MoCuAl4 in P4/mmm; HSE06; average DOS within approximately ±0.2 eV of the Fermi level: 0.359 states/eV per atom
NbNi2 in Immm, (001) plane strained biaxially by +3.6%, remaining dimensions unchanged; LDA+SOC; average DOS within approximately ±0.2 eV of the Fermi level: 0.781 states/eV per atom; average Fermi velocity: 3.367 10⁵ m/s
Ta3Al in Cmcm; r²SCAN; average DOS within approximately ±0.2 eV of the Fermi level: 0.443 states/eV per atom
Au2Ag3 in R-3m; r²SCAN; average DOS within approximately ±0.2 eV of the Fermi level: 0.260 states/eV per atom
κ-Co3AlC in Pm-3m; HSEsol; average DOS within approximately ±0.2 eV of the Fermi level: 0.201 states/eV per atom
Ni2CuGa3 in P-3m1; mBEEF; average DOS within approximately ±0.2 eV of the Fermi level: 0.286 states/eV per atom
Cu4SSeTe2 in P3m1, +3% biaxial strain in the (10-10) plane; optB88-vdW; average DOS within approximately ±0.2 eV of the Fermi level: 0.750 states/eV per atom
Sc3Zr in P4/mmm; GGA-PBEsol; average DOS within approximately ±0.2 eV of the Fermi level: 1.502 states/eV per atom; average Fermi velocity: 2.306 10⁵ m/s; Voigt–Reuss–Hill shear modulus: 30.85 GPa; Hill-averaged Young's modulus: 79.62 GPa; stiffness matrix element C11: 115.9 GPa; stiffness matrix element C12: 22.40 GPa